Computed values

At the DFT-r2SCAN level, ZrCuF6 in No. 163 shows an electronic density of states near the Fermi level (within about 0.4 eV) of 0.335 states/eV per atom, a spin polarization around the Fermi energy of -100 % and a maximum site-projected spin moment of 0.807 μB.
At the vdW-DF2 level, Al4Pt2Mo in No. 166 (lattice fixed to that of CrPt2Al4) shows an electronic density of states near the Fermi level (within about 0.4 eV) of 0.634 states/eV per atom.
According to DFT-HSE06, PbSi4C in No. 156 has an electronic density of states near the Fermi level (within about 0.4 eV) of 0.132 states/eV per atom.
At the r2SCAN+D3(BJ)-ATM level, TiNb3S4Se4 in P3m1 (at 1.5 GPa) shows an electronic density of states near the Fermi level (within about 0.4 eV) of 0.363 states/eV per atom, a spin polarization around the Fermi energy of -35.98 % and a maximum site-projected spin moment of 0.534 μB.
According to HSEsol, AlTi3N2 MAX phase has an electronic density of states near the Fermi level (within about 0.4 eV) of 0.349 states/eV per atom, a G_VRH of 121.5 GPa, an E_VRH of 305.7 GPa, an elastic stiffness c11 of 372.5 GPa, an elastic stiffness c12 of 131.2 GPa and an elastic stiffness c13 of 127.8 GPa.
At the DFT-PBEsol level, Al3CoTa2 in No. 194 shows an electronic density of states near the Fermi level (within about 0.4 eV) of 0.687 states/eV per atom.
At the DFT-HSE06 level, Mn8CaBaAs4 in No. 10 shows an electronic density of states near the Fermi level (within about 0.4 eV) of 0.228 states/eV per atom, a spin polarization around the Fermi energy of -35.37 % and a maximum site-projected spin moment of 4.234 μB.
According to TASK, TaCaO2 in No. 12 has an electronic density of states near the Fermi level (within about 0.4 eV) of 0.221 states/eV per atom.
According to DFT-r2SCAN, Mn5Al6 in Immm has an electronic density of states near the Fermi level (within about 0.4 eV) of 0.463 states/eV per atom, a spin polarization around the Fermi energy of -32.64 % and a maximum site-projected spin moment of 3.156 μB.
At the DFT-PBEsol level, Ta6Hf2SiGe3 in No. 5 shows an electronic density of states near the Fermi level (within about 0.4 eV) of 0.566 states/eV per atom.
According to optPBE-vdW, Ga3Co4V in No. 63 (10 GPa) has an electronic density of states near the Fermi level (within about 0.4 eV) of 0.743 states/eV per atom, a spin polarization around the Fermi energy of 27.75 % and a maximum site-projected spin moment of 0.498 μB.
According to BEEF-vdW, FeCu7 in No. 139 has an electronic density of states near the Fermi level (within about 0.4 eV) of 0.653 states/eV per atom and a maximum site-projected spin moment of 2.617 μB.
At the DFT-PBEsol level, Cu2Ni3Co3 in No. 31 shows an electronic density of states near the Fermi level (within about 0.4 eV) of 1.148 states/eV per atom, a spin polarization around the Fermi energy of -65.36 % and a maximum site-projected spin moment of 1.647 μB.
At the DFT-r2SCAN level, Al2B5N4As3 in No. 44 shows an electronic density of states near the Fermi level (within about 0.4 eV) of 0.133 states/eV per atom.
At the HLE17 level, Ir2Bi2O7 pyrochlore shows an electronic density of states near the Fermi level (within about 0.4 eV) of 0.371 states/eV per atom.
According to DFT-r2SCAN, W10O29 in P2/m (+2.4% shear strain between [001] and [010]) has an electronic density of states near the Fermi level (within about 0.4 eV) of 0.110 states/eV per atom and a shear stress of 1.470 GPa.
According to DFT-PBEsol, Cu7YO12 in No. 204 has an electronic density of states near the Fermi level (within about 0.4 eV) of 0.439 states/eV per atom.
At the DFT-HSE06 level, Sn4Ni8CaSr in No. 97 shows an electronic density of states near the Fermi level (within about 0.4 eV) of 0.401 states/eV per atom.
At the BEEF-vdW level, Cr3Se4 in No. 148 (remark: doubtful: the average over energy may be far from the value at the Fermi level itself, and can even change the other way) shows an electronic density of states near the Fermi level (within about 0.4 eV) of 0.762 states/eV per atom.
According to r2SCAN+rVV10, Re3Pt12Co in P4/mmm has an electronic density of states near the Fermi level (within about 0.4 eV) of 0.955 states/eV per atom, a spin polarization around the Fermi energy of -1.70 % and a maximum site-projected spin moment of 2.106 μB.
At the TASK level, Al5CoRu5Nb in No. 119 (3 GPa) shows an electronic density of states near the Fermi level (within about 0.4 eV) of 0.492 states/eV per atom.
At the r2SCAN-L level, Sc2HfLa6 in No. 12 (ordering with C2/m symmetry, 67% of pairs unlike) shows an electronic density of states near the Fermi level (within about 0.4 eV) of 1.470 states/eV per atom.
At the DFT-PBEsol level, NbTiLu2O7 in No. 8 shows an electronic density of states near the Fermi level (within about 0.4 eV) of 0.323 states/eV per atom, a spin polarization around the Fermi energy of 42.26 % and a maximum site-projected spin moment of 0.425 μB.
At the DFT (LDA) level, Zr2HfMn2S8 in No. 12 shows an electronic density of states near the Fermi level (within about 0.4 eV) of 0.312 states/eV per atom, a spin polarization around the Fermi energy of -3.80 % and a maximum site-projected spin moment of 3.915 μB.
According to DFT (LDA), W3TiS6Se2 in No. 166 has an electronic density of states near the Fermi level (within about 0.4 eV) of 0.565 states/eV per atom.
According to rev-vdW-DF2, CoTaTe2 in No. 14 (3 GPa) has an electronic density of states near the Fermi level (within about 0.4 eV) of 0.753 states/eV per atom.
At the DFT-PBEsol level, Sn3Sb2Se6 in P-31m (+2.25% shear strain between [11-20] and [0001]) shows an electronic density of states near the Fermi level (within about 0.4 eV) of 0.185 states/eV per atom, an E(ε) − E(0) of 1.254 meV per atom and a shear stress of 0.655 GPa.
According to DFT-r2SCAN, AgPSe in Pnma has an electronic density of states near the Fermi level (within about 0.4 eV) of 0.117 states/eV per atom.
At the mBEEF level, NiCo3Nb2Si6 in No. 160 (lattice fixed to that of V2Co3NiSi6) shows an electronic density of states near the Fermi level (within about 0.4 eV) of 0.344 states/eV per atom.
At the DFT-PBEsol level, Zr5HfC3N3 in No. 8 (-2.4% (001) biaxial strain) shows an electronic density of states near the Fermi level (within about 0.4 eV) of 0.300 states/eV per atom, an E(ε) − E(0) of 23.66 meV per atom and a ⟨σ∥⟩ (tension positive) of -13.40 GPa.
According to DFT-r2SCAN, TiWO4 in No. 109 has an electronic density of states near the Fermi level (within about 0.4 eV) of 0.514 states/eV per atom.
According to DFT-r2SCAN, Nb4W2Si3Ge in Immm has an electronic density of states near the Fermi level (within about 0.4 eV) of 0.552 states/eV per atom and an energy per atom referenced to the Amm2 atomic arrangement of -0.763 meV per atom.